DFT results

Compound	Case	Theory	Remark	Transition-state Mo–I bond length for the bond being broken [Å]	Transition-state net Bader charge of the adsorbate [e]	Zero-point vibrational energy correction to the forward reaction barrier [eV]
MoOI3* dissociation to MoOI2* + I* on O/Mo(110) with 8.0 O atoms/nm²	1.12 nm² cell	rev-vdW-DF2	the barrier may be too high, as the path starts above the reactants' lowest state; the saddle has no imaginary mode on a rigid slab; the layer rearranges into a higher form than its reference, and a lower one may exist	3.23	-1.19	-0.01